Calculations on YHf4Rh5 in P4/mmm with DFT (r2SCAN) yield an intensity reflection coefficient at 450 nm of 32 %, an intensity reflection coefficient at 550 nm of 42 %, an intensity reflection coefficient at 633 nm of 47 % and an intensity reflection coefficient at 650 nm of 48 %.
With DFT (r2SCAN), we obtain for Pt6AgZn10 in P-31m an intensity reflection coefficient at 450 nm of 55 %, an intensity reflection coefficient at 550 nm of 64 %, an intensity reflection coefficient at 633 nm of 76 % and an intensity reflection coefficient at 650 nm of 78 %.
With DFT (r2SCAN), we obtain for La2Nb2N5 in C2/m an intensity reflection coefficient at 450 nm of 30 %, an intensity reflection coefficient at 550 nm of 27 %, an intensity reflection coefficient at 633 nm of 26 % and an intensity reflection coefficient at 650 nm of 25 %.
Calculations on EuHfRh2 in P4/mmm with DFT (r2SCAN) yield an intensity reflection coefficient at 450 nm of 44 %, an intensity reflection coefficient at 550 nm of 46 %, an intensity reflection coefficient at 633 nm of 53 % and an intensity reflection coefficient at 650 nm of 55 %.
With DFT (r2SCAN), we obtain for Sc4Rh7Ge6 in Im-3m an intensity reflection coefficient at 450 nm of 52 %, an intensity reflection coefficient at 550 nm of 54 %, an intensity reflection coefficient at 633 nm of 56 % and an intensity reflection coefficient at 650 nm of 57 %.
With DFT (r2SCAN), we obtain for CrMnCo2 in P4/mmm an intensity reflection coefficient at 450 nm of 57 %, an intensity reflection coefficient at 550 nm of 54 %, an intensity reflection coefficient at 633 nm of 49 % and an intensity reflection coefficient at 650 nm of 49 %.
Calculations on B2 YbZn in Pm-3m with DFT (r2SCAN) yield an intensity reflection coefficient at 450 nm of 47 %, an intensity reflection coefficient at 550 nm of 47 %, an intensity reflection coefficient at 633 nm of 59 % and an intensity reflection coefficient at 650 nm of 62 %.
With DFT (r2SCAN), we obtain for Sc2PdGa in P4/mmm an intensity reflection coefficient at 450 nm of 38 %, an intensity reflection coefficient at 550 nm of 43 %, an intensity reflection coefficient at 633 nm of 47 % and an intensity reflection coefficient at 650 nm of 48 %.
With DFT (r2SCAN), we obtain for Ba2RhPdGe in P4/nmm an intensity reflection coefficient at 450 nm of 42 %, an intensity reflection coefficient at 550 nm of 40 %, an intensity reflection coefficient at 633 nm of 41 % and an intensity reflection coefficient at 650 nm of 40 %.
With DFT (r2SCAN), we obtain for V2IrN in R-3m an intensity reflection coefficient at 450 nm of 64 %, an intensity reflection coefficient at 550 nm of 60 %, an intensity reflection coefficient at 633 nm of 66 % and an intensity reflection coefficient at 650 nm of 67 %.
With DFT (r2SCAN), we obtain for Y2MgRu2 in P4/mbm an intensity reflection coefficient at 450 nm of 57 %, an intensity reflection coefficient at 550 nm of 58 %, an intensity reflection coefficient at 633 nm of 58 % and an intensity reflection coefficient at 650 nm of 58 %.
With DFT (r2SCAN), we obtain for Sc2AlSi2 in C2/m an intensity reflection coefficient at 450 nm of 51 %, an intensity reflection coefficient at 550 nm of 52 %, an intensity reflection coefficient at 633 nm of 53 % and an intensity reflection coefficient at 650 nm of 53 %.
With r²SCAN+rVV10, we obtain for La2SbN in P4/nmm an intensity reflection coefficient at 450 nm of 35 %, an intensity reflection coefficient at 550 nm of 35 %, an intensity reflection coefficient at 633 nm of 35 % and an intensity reflection coefficient at 650 nm of 35 %.
Calculations on CaYTe2 in R-3m with r²SCAN+rVV10 yield an intensity reflection coefficient at 450 nm of 21 %, an intensity reflection coefficient at 550 nm of 13 %, an intensity reflection coefficient at 633 nm of 10 % and an intensity reflection coefficient at 650 nm of 10 %.
With DFT (r2SCAN), we obtain for Hf2ZrIrCu2Al3 in Amm2 an intensity reflection coefficient at 450 nm of 48 %, an intensity reflection coefficient at 550 nm of 51 %, an intensity reflection coefficient at 633 nm of 52 % and an intensity reflection coefficient at 650 nm of 51 %.
With DFT (r2SCAN), we obtain for AuGe in P63/mmc an intensity reflection coefficient at 450 nm of 72 %, an intensity reflection coefficient at 550 nm of 80 %, an intensity reflection coefficient at 633 nm of 78 % and an intensity reflection coefficient at 650 nm of 78 %.
With DFT (r2SCAN), we obtain for Hf2WPd in P4/mmm an intensity reflection coefficient at 450 nm of 55 %, an intensity reflection coefficient at 550 nm of 54 %, an intensity reflection coefficient at 633 nm of 53 % and an intensity reflection coefficient at 650 nm of 53 %.
Calculations on HfTiRuRh in F-43m with DFT (r2SCAN) yield an intensity reflection coefficient at 450 nm of 46 %, an intensity reflection coefficient at 550 nm of 44 %, an intensity reflection coefficient at 633 nm of 46 % and an intensity reflection coefficient at 650 nm of 48 %.
Calculations on LaCoGa2 in Cmcm with DFT (r2SCAN) yield an intensity reflection coefficient at 450 nm of 49 %, an intensity reflection coefficient at 550 nm of 54 %, an intensity reflection coefficient at 633 nm of 52 % and an intensity reflection coefficient at 650 nm of 52 %.
Calculations on La2Pt8Ge in Amm2 with DFT (r2SCAN) yield an intensity reflection coefficient at 450 nm of 53 %, an intensity reflection coefficient at 550 nm of 58 %, an intensity reflection coefficient at 633 nm of 62 % and an intensity reflection coefficient at 650 nm of 62 %.
Calculations on V3WCr in C2/m with DFT (r2SCAN) yield an intensity reflection coefficient at 450 nm of 55 %, an intensity reflection coefficient at 550 nm of 57 %, an intensity reflection coefficient at 633 nm of 58 % and an intensity reflection coefficient at 650 nm of 58 %.
Calculations on Mg4GaSi3 in Pmm2 with DFT (r2SCAN) yield an intensity reflection coefficient at 450 nm of 56 %, an intensity reflection coefficient at 550 nm of 47 %, an intensity reflection coefficient at 633 nm of 42 % and an intensity reflection coefficient at 650 nm of 42 %.
Calculations on Ir12In2Si7 in P-6 with DFT (r2SCAN) yield an intensity reflection coefficient at 450 nm of 50 %, an intensity reflection coefficient at 550 nm of 49 %, an intensity reflection coefficient at 633 nm of 52 % and an intensity reflection coefficient at 650 nm of 52 %.
Calculations on Ni2RhZn in Cmmm with DFT (r2SCAN) yield an intensity reflection coefficient at 450 nm of 60 %, an intensity reflection coefficient at 550 nm of 64 %, an intensity reflection coefficient at 633 nm of 68 % and an intensity reflection coefficient at 650 nm of 69 %.
With DFT (r2SCAN), we obtain for SrCaSi2 in Amm2 an intensity reflection coefficient at 450 nm of 38 %, an intensity reflection coefficient at 550 nm of 40 %, an intensity reflection coefficient at 633 nm of 34 % and an intensity reflection coefficient at 650 nm of 33 %.
Calculations on Ba3Zn4Si4 in Immm with DFT (r2SCAN) yield an intensity reflection coefficient at 450 nm of 48 %, an intensity reflection coefficient at 550 nm of 48 %, an intensity reflection coefficient at 633 nm of 46 % and an intensity reflection coefficient at 650 nm of 45 %.
With DFT (r2SCAN), we obtain for Sc6P5Cl in C2/m an intensity reflection coefficient at 450 nm of 37 %, an intensity reflection coefficient at 550 nm of 35 %, an intensity reflection coefficient at 633 nm of 33 % and an intensity reflection coefficient at 650 nm of 32 %.
Calculations on HfAuIn in I4/mmm with DFT (r2SCAN) yield an intensity reflection coefficient at 450 nm of 61 %, an intensity reflection coefficient at 550 nm of 61 %, an intensity reflection coefficient at 633 nm of 57 % and an intensity reflection coefficient at 650 nm of 56 %.
With DFT (r2SCAN), we obtain for Co2ZnGa2 in P4/mbm an intensity reflection coefficient at 450 nm of 44 %, an intensity reflection coefficient at 550 nm of 52 %, an intensity reflection coefficient at 633 nm of 52 % and an intensity reflection coefficient at 650 nm of 51 %.
Calculations on Ba2RhPdIn4 in Amm2 with DFT (r2SCAN) yield an intensity reflection coefficient at 450 nm of 48 %, an intensity reflection coefficient at 550 nm of 48 %, an intensity reflection coefficient at 633 nm of 51 % and an intensity reflection coefficient at 650 nm of 51 %.
Calculations on Ba2MgPt4Zn3 in P-4m2 with DFT (r2SCAN) yield an intensity reflection coefficient at 450 nm of 44 %, an intensity reflection coefficient at 550 nm of 54 %, an intensity reflection coefficient at 633 nm of 59 % and an intensity reflection coefficient at 650 nm of 59 %.
Calculations on YRhGaAl4 in P4/mmm with DFT (r2SCAN) yield an intensity reflection coefficient at 450 nm of 54 %, an intensity reflection coefficient at 550 nm of 52 %, an intensity reflection coefficient at 633 nm of 52 % and an intensity reflection coefficient at 650 nm of 51 %.